formula  space group  system  theory  remark  result
Au_4 cluster on monolayer MoSe2  -  lowest form found, unreacted with the surface  rev-vdW-DF2  the same calculation in r2SCAN+rVV10 missed its lab check  binding energy per atom against isolated adatoms (positive if bound) 1.15 eV; energy to detach one atom as an isolated adatom 1.83 eV; energy per atom relative to the bulk metal 1.28 eV; binding energy per atom against free atoms (positive if bound) 2.09 eV; energy to split into adsorbed clusters of 2 and 2 atoms 1.11 eV
C54-TiSi2(001), restructured from the clean surface, after adsorbing 15.3 F per nm²  -  1.57 nm² cell  r²SCAN+rVV10  a rebuilt layer, which a real surface needn't reach  mean Bader charge (added F bonded to 1 Si and 1 Ti) -0.86 e; mean F-Si bond length (added F bonded to 1 Si and 1 Ti) 1.629 Å; mean F-Ti bond length (added F bonded to 1 Si and 1 Ti) 2.243 Å
4H-carborundum  P6_3mc, #186  Mg–O defect pair (MgSi–OC), 4H polytype, charge +1, spin 1/2, on the hexagonal site of C and the quasi-cubic site of Si, about C1 symmetry, nucleus: C with 3 Si at 1.85 to 1.86 Å and 1 Mg at 2.16 Å, with the most spin  hybrid DFT (HSE06)  -  isotropic ¹³C hyperfine coupling a 42.5 MHz; axial ¹³C hyperfine coupling b (A∥ = a + 2b) 48.7 MHz; net spin on the atom (in its Voronoi cell) 0.516 electrons; net s spin on the atom (in its PAW sphere) 0.015 electrons; net p spin on the atom (in its PAW sphere) 0.274 electrons
Mo (molybdenum)  Im-3m, #229  Mo interstitial at a ⟨100⟩ edge dislocation, Burgers vector ⟨100⟩, line along ⟨011⟩, glide plane (011), one defect per 8.9 Å of line  DFT (PBEsol)  -  distance of its best site from the core's centre 1.3 Å; excess Voronoi volume of its best site in the clean core 10.8 %
amorphous Si2N2O with 1.7 × 10¹⁴ NH2/cm², 3.4 × 10¹⁴ OH/cm² and 3.4 × 10¹⁴ NH/cm²  -  etch step (*O)SiF3 + HF(g) + HF(g) → *OH + HF(g) + SiF4(g) (HF breaking the last Si-O back bond, with a second HF as the proton's relay; once the site has reacted with 2 HF; the site also has a dative bond to *NH2), at the Si that starts bonded to F at 1.64, F at 1.64, F at 1.67, N at 1.75 and O at 1.77 Å, whose 1.77 Å bond breaks, 1.18 nm² cell  RPBE//r²SCAN+rVV10  not checked against measurements; a proton is already shared or passed in the adsorbed state; one patch of a glass that a learned potential made; one site of one small amorphous model; other bonds change too; the reference surface relaxed to a lower form; the surface is metastable, as it has a lower form  co-adsorption energy of both molecules before reaction (negative if bound) -0.80 eV
O at the Σ9 symmetric tilt boundary with GB plane (221) and tilt axis [1-10] in bcc W  -  one solute atom per 0.90 nm²  DFT (PBEsol)  the same calculation in r2SCAN missed its lab check  segregation energy from an interstitial site in bulk W (negative if bound) (most stable site) -3.47 eV
hydroxylated bixbyite Y2O3(111), with 3.1 bridging OH per nm²  -  band of the skeletal bend at Mo bonded to Cl and three O (mixed with the skeletal bend at Y bonded to six O; Y-O stretch of O bonded to Mo and Y; 2 modes per cell) at the reacting site after the step O-H* + MoO2Cl2 → O-MoO2Cl* + HCl, 1.9 nm² cell  r²SCAN+rVV10  not checked against measurements; the product may have lower forms  infrared intensity (per cell, field normal to the surface) 1.1 km/mol
a-MgSiO3  -  one He atom, at one cell's lowest site, centred 2.76 Å from the nearest atom of the undisturbed glass, closest contact He to O 2.77 Å  r²SCAN+rVV10  not checked against measurements; a learned potential made the glass  solution energy (from the free gas, negative if bound) -0.03 eV; zero-point correction to the solution energy 0.02 eV